We ran DFT-r2SCAN on a C dangling bond (backed by three Si, a C adatom on the hollow site) near the interface of SiO2 on the polar faces of 4H-SiC (model 4) (0.4 Å into the amorphous SiO2 from interface 1, the Si face (0001) of 4H-SiC against SiO2) (remark: one site in one model; one charge is only metastable; the same calculation in HSE06 missed its lab check) and found that its (+1/0) charge transition level above the VBM of 4H-SiC is -0.18 eV.